Calculated properties

formula, symmetry, case, functional, remark, result
Sc3InN4, P4/mmm, +0.5% uniaxial strain along [001], r2SCAN, -, average transverse strain -0.124 %
Ca2CuB, "R3m, rhombohedral", -, PBEsol, -, "elastic tensor component C33 47.73 GPa; elastic tensor component C44 5.49 GPa; orientationally averaged unscreened plasma frequency 3.518 eV; ħω_p,ab 4.055 eV; c-axis Drude plasma frequency 2.059 eV; direction-averaged ρλ 18.68 10⁻¹⁶ Ω m²"
Pd4CuAl3, "P4/mmm, tetragonal", -, r2SCAN+SOC, -, DOS near EF (about ±0.2 eV) 0.335 states/eV per atom
La2PdIrGa4, Amm2, -, optB88-vdW, -, DOS near EF (about ±0.2 eV) 0.627 states/eV per atom
Bi2Te2O7, "C2/m, monoclinic", -, PBEsol, without LO-TO splitting, highest Γ-point phonon frequency 673 cm-1
IrSF, "P3m1, trigonal", -, HSE06+D3, -, calculated energy band gap 2.48 eV
Ga3As2Sb, P31m, -, PBEsol, -, E_form -0.22 eV per atom
Ge2Si, "Imm2, orthorhombic", -, r2SCAN, without LO-TO splitting, highest Γ-point phonon frequency 409 cm-1